Q: What does PBEsol ΔSCF on r2SCAN+rVV10 geometries give for an F atom (in FN; bonded to N; accepting an H bond from O) of reacted NF3 (split into FNO (with O from the slab, with no bond to the surface) and 2 × F (on Si)) on amorphous SiO2 with 4.1 OH per nm² (coverage 0.69 per nm²) (remark: not checked against measurements; one small patch, and a learned potential made the glass; the surface is metastable, as it has a lower form; other products may be lower; less sure, as electrons probably drifted into a level that the hole pulls down)?
A: The F 1s binding energy shift relative to F bonded to N in gas-phase NF₃ is -3.98 eV.

Task: estimate the r2SCAN ΔSCF on r2SCAN+rVV10 geometries result for an F atom (in F5W; bonded to W; F-W 1.86 Å; one of 2 alike) of reacted WF6 (split into F5W (on Hf and O) and F (on Hf)) on bare monoclinic HfO2(-111) (coverage 0.76 per nm²) (remark: not checked against measurements; other products may be lower).
Answer: F 1s binding energy shift relative to F bonded to W in gas-phase WF₆ -3.78 eV, F 1s XPS shift due to initial-state effects, relative to W-bound F in WF₆ vapor -2.42 eV and final-state term of ΔBE(F 1s) vs. gas-phase WF₆ (reference F bonded to W) -1.36 eV

Q: What does HSE06 ΔSCF on r2SCAN+rVV10 geometries give for an F atom (bonded to H, and to Al of the surface; donating an H bond to O) of intact adsorbed HF on bare amorphous Al2O3 (coverage 0.90 per nm²) (remark: not checked against measurements; one small patch, and a learned potential made the glass; at best metastable, as a reacted form is lower)?
A: The F 1s binding energy shift relative to F bonded to H in gas-phase HF is -1.81 eV.

Q: What does r2SCAN ΔSCF on r2SCAN+rVV10 geometries give for an F atom (in CHF2; bonded to C; one of 2 alike) of reacted CF2 (turned into CHF2 (with H from the slab, on Ru)) on Ru(0001) with one fcc-bound H atom per top-layer Ru atom (coverage = 0.99/nm2) (remark: not checked against measurements; other products may be lower)?
A: The F 1s XPS chemical shift referenced to F bonded to C in the free CF₂ molecule after addition of the adsorbate-free surface's work function is -4.87 eV, the F 1s CLS in the initial-state approximation, relative to F bonded to C in gas-phase CF₂, after addition of the adsorbate-free slab's work function is -1.91 eV and the final-state relaxation contribution to the F 1s chemical shift from fluorine bonded to carbon in the free CF₂ molecule, vacuum-referenced by adding the adsorbate-free surface's work function is -2.96 eV.